{"formula": "O2 on Cl/Ru(0001) at an Cl precoverage of 5.9 atoms/nm²", "case": "lateral cell area: 1.02 nm²", "xc": "RPBE//rev-vdW-DF2", "remark": "the same calculation in rev-vdW-DF2 missed its lab check on clean surfaces", "adsorption energy (negative if bound) [eV]": -0.92}